Computed values

According to DFT-PBEsol, trigonal Ta₂N (space group P-31m, No. 162) (+2.4% [1-100] uniaxial strain) has a computed band gap of 0.00 eV. In experiments on unstrained Ta2N (hexagonal, P63/mmc), the band gap is 0 eV (metallic, no gap).

According to r²SCAN+rVV10, tetragonal Mo₂LaSi₂C (space group P4/mmm, No. 123) has a density of states within about 0.2 eV of the Fermi level of 0.446 states/eV per atom.